[r²SCAN] TaNb2B4 (space group Immm): bulk modulus = 291 GPa
[r²SCAN] NbAl3Ba3Si2O14 (space group P321): mean sound velocity (Debye average) = 3.83 km s⁻¹, maximum sound velocity over all directions = 6.52 km s⁻¹, minimum sound velocity over all directions = 3.22 km s⁻¹, acoustic impedance Z (polycrystal) = 28.1 MRayl, Cahill–Watson–Pohl κL,min at T = 300 K = 1.08 W/mK
[r²SCAN] InZrIr2 (space group R-3m): formation enthalpy = -0.59 eV per atom
[r2SCAN+rVV10] patronite VS4 (space group C2/c): formation enthalpy = -0.66 eV per atom
[r²SCAN] Ga3Ru4V (space group I4/mmm): G-modulus = 111 GPa, modulus of elasticity in tension = 290 GPa
[r²SCAN] Bi3Ba5O (space group I4/mcm): G-modulus = 19 GPa, modulus of elasticity in tension = 46 GPa
[HSE06] InMg2SbO6 (space group R3): calculated E_gap = 4.06 eV
[rev-vdW-DF2] 1T-ZrSe2 (space group P-3m1): mass per unit volume = 5.48 g cm⁻³, energy above the convex hull of competing phases = -90 meV per atom [measured: density = 5.48 g/cm³ (hexagonal)]
[r²SCAN] Sn5Ir3Er2 (space group Cmc2_1): G-modulus = 50 GPa, modulus of elasticity in tension = 132 GPa
[r2SCAN+rVV10] InSbSe (space group P2_1/m): energy per unit area required to peel a layer from the bulk = 23.2 meV Å⁻²
[r2SCAN, at 300 K with vibrations] GaCoMn (space group P3m1): equilibrium volume at 300 K (r2SCAN + phonons) = 12.52 Å³ per atom
[HSE06+D3] Ba2SeO5 (space group I4mm): formation enthalpy = -2.04 eV per atom
[r²SCAN] Rh7Nb3 (space group Cmmm): bulk modulus = 262 GPa
[r²SCAN] Pb3Sc5(10-10) (space group P6_3/mcm): surface energy γ = 1.14 J/m2
[r2SCAN+rVV10] Al2AsP (space group I-42d): net magnetization = 0.00 Bohr magnetons per atom
[r²SCAN] Sc5AsTe5(010) (space group C2/m): work function φ = 3.82 eV
[r²SCAN] TiScO(10-12) (space group P-3m1): surface energy γ = 1.32 J/m2
[r²SCAN] Zn2MnBa2Sb2O2 (space group I4/mmm) (remark: the magnetic order is undecided): maximum local magnetic moment = 4.10 μB, μ_0M_s = 0.29 T, spin polarization ratio at the Fermi energy (absolute value) = 57 %, energy advantage of parallel spin alignment over the best alternative arrangement = -3 meV per magnetic atom
[r²SCAN] Pr3O4Br (space group Cmcm) (remark: 4f moments left out): net magnetization = 0.00 Bohr magnetons per atom
[r2SCAN+rVV10] AlCd2CuSe2S2 (space group Cm): mass per unit volume = 4.60 g cm⁻³, energy above the convex hull of competing phases = 120 meV per atom, cohesion energy = 3.49 eV per atom
[HSE06] Ga3O3N (space group R-3m): κph(300 K) along a from HSE06 Boltzmann transport calculations = 14.48 W/mK, κL along b at 300 K (BTE, HSE06) = 14.48 W/mK, κL along c at 300 K (HSE06, phonon BTE) = 14.77 W/mK, phonon mean-free-path at a normalised accumulated thermal conductivity of 0.5 at 300 K (Peierls–Boltzmann equation, HSE06) = 118.7 nm, orientation-averaged phonon thermal conductivity at 300 K excluding phonon-isotope scattering (BTE with the HSE06 hybrid functional) = 14.69 W/mK, 4-phonon scattering normalised by total scattering for heat-transporting modes at 300 K (phonon Boltzmann equation, HSE06 hybrid DFT) = 8.5 %
[r2SCAN+rVV10 with the gap of HSE06, with independent particles] cubic GeTe: extinction coefficient k of the film at 248 nm = 2.48, film refractive index at 248 nm = 0.33
[r²SCAN] ZrFe3Si2 (space group C2/m): net magnetization = 0.00 Bohr magnetons per atom
[r²SCAN] Hf4SiC2 (space group Cmcm): G-modulus = 116 GPa, modulus of elasticity in tension = 288 GPa
[HSE06, on the structure from r2SCAN, of the electrons alone, at long wavelengths] LiNbO3-type TaLiO3: birefringence at the HSE06 level = 0.002, n_HSE06 = 2.082 [measured: size of the birefringence = 0.006 (single crystal, at 589 nm), refractive index = 2.176 (trigonal, at 633 nm)]
[Boltzmann equation in r2SCAN+rVV10] trigonal Ga2FeS4: proportion of κL due to wave-like phonon tunnelling at 300 K (Boltzmann equation, r2SCAN) = 1.32 %, mean relative phonon linewidth at 300 K (dispersion-corrected r2SCAN) = 2.1 %
[r²SCAN] ThSbTe (space group P4/nmm): intraband plasma energy at the r2SCAN level = 4.15 eV, r2SCAN resistivity of a square wire of width 8 nm at 300 K = 40.6 μΩ-cm, phonon-limited resistivity at 77 K from the Ziman formula (r2SCAN) = 5.96 μΩ-cm, Drude mean free time of electrons at 300 K from the r2SCAN functional = 9.7 fs, phonon-limited temperature coefficient of resistivity α (r2SCAN, 300 K) = 0.345 % per K, resistivity anisotropy ρ_max/ρ_min = 22.65
[r2SCANh] SnZn2S4 (space group I-42m): average volume per atom = 22.5 Å³ per atom
[Meep, on r2SCAN with the gap of HSE06] double perovskite OsLa2NaO6: wire-grid PER at 193 nm = 6.7 dB, optical transmission through the wire-grid polarizer (WGP) at 193 nm = 66 %
[r²SCAN] ReBaN3 (space group C2/c): net magnetization = 0.00 Bohr magnetons per atom
[r²SCAN] RbMoSbO6 (space group Ima2), (011) surface: surface energy γ = 0.68 J/m2
[at 0 K, r2SCAN] MgBe2Se3 (space group Cc): max. clamped EO coefficient rij = 0.75 pm/V, largest clamped electro-optic figure of merit n³r/ε with ε along the field = 1.12 pm/V, clamped n³r along the optimal direction = 8.79 pm/V